Computed values

compound  symmetry  case  functional  remark  highest phonon wavenumber at q = 0 (without LO–TO splitting) [cm-1]
Sr2NiO3Br  P4/nmm  -  PET-OMat-S (machine-learned potential)  without LO-TO splitting  501
hexagonal FeNi3Si2  P-6m2, no. 187  -  MACE-MPA-0 (machine-learned potential)  without LO-TO splitting  357
cubic CdPo  F-43m, no. 216  -  hybrid DFT (HSE06)  without LO-TO splitting  119
tetragonal Nb4MnCrB4  P4/m, no. 83  -  hybrid DFT (HSE06)  without LO-TO splitting  730
hexagonal AuGaO2  P63/mmc, no. 194  -  MACE-MPA-0 (machine-learned potential)  without LO-TO splitting  583
Ru3Sn4  R-3m  -  DFT-PBEsol  without LO-TO splitting  195
tetragonal PtNi2CuGa4  P4mm, no. 99  -  hybrid DFT (HSE06)  without LO-TO splitting  222
orthorhombic Mn2IrCo2NiAl2  Imma, no. 74  -  SevenNet-l3i5 (machine-learned potential)  without LO-TO splitting  348
tetragonal MoPt4  I4/m, no. 87  -  MEAM (force field)  without LO-TO splitting  189
hexagonal Os6BSi2  P-62m, no. 189  -  PET-OMat-S (machine-learned potential)  without LO-TO splitting  684
AgIn2Br7  R-3m  -  SevenNet-0 (machine-learned potential)  without LO-TO splitting  208
tetragonal RbCu2Zn2As3  P-4m2, no. 115  -  PET-OMat-S (machine-learned potential)  without LO-TO splitting  209
Mn4FeGe  Cmmm  -  DFT-PBEsol  doubtful; without LO-TO splitting  303
trigonal Ga2BAs2Sb  P3m1, no. 156  -  PET-OMAD-S (machine-learned potential)  without LO-TO splitting  596
trigonal TiNi2Si6  P-3m1, no. 164  -  MACE-MPA-0 (machine-learned potential)  without LO-TO splitting  356
rhombohedral CuLi2InF6  R3, no. 146  -  SevenNet-0 (machine-learned potential)  without LO-TO splitting  419
rhombohedral Ca2SbTaO6  R-3, no. 148  at 6 GPa  DFT (r2SCAN)  without LO-TO splitting  774
Rb2FeSe2O6  R-3m  -  MACE-MPA-0 (machine-learned potential)  without LO-TO splitting  751
cubic K2NaUF6  Fm-3m, no. 225  -  SevenNet-0 (machine-learned potential)  without LO-TO splitting  470
Ti2Co3NiSi4  C222  -  DFT-PBEsol  without LO-TO splitting  561
1T-SnSe2  -  -  rev-vdW-DF2  without LO-TO splitting  234
tetragonal ordered Mg0.5Hg0.5PbAs2  I-4, no. 82  -  WC  without LO-TO splitting  293
cubic Cs2KIrO6  Fm-3m, no. 225  -  MACE-MPA-0 (machine-learned potential)  without LO-TO splitting  741
VPt5  P4/mmm  -  PET-OMat-S (machine-learned potential)  without LO-TO splitting  262
tetragonal Tl2CuAuI6  I4/mmm, no. 139  -  PET-OMAD-S (machine-learned potential)  without LO-TO splitting  251
orthorhombic Mo3Pt5  Cmmm, no. 65  -  SevenNet-0 (machine-learned potential)  without LO-TO splitting  175
Al2PAs  Pmn21  -1.2% uniaxial strain along [010]  DFT-PBEsol  without LO-TO splitting  444
monoclinic Hf2TiPd2Ni2Sb4  Pm, no. 6  -  PET-OMat-S (machine-learned potential)  without LO-TO splitting  235
tetragonal CuGa2Te4  P-42m, no. 111  -  DFT (LDA)  without LO-TO splitting  235
tetragonal ordered TiFeRhGa0.5Al0.5  P-4m2, no. 115  -  PET-OMat-S+D3(BJ) (machine-learned potential)  without LO-TO splitting  410
tetragonal BaZnSn3  I4mm, no. 107  -  SevenNet-l3i5 (machine-learned potential)  without LO-TO splitting  127
SrCd4Mg  P4/mmm  -  MACE-MPA-0 (machine-learned potential)  without LO-TO splitting  164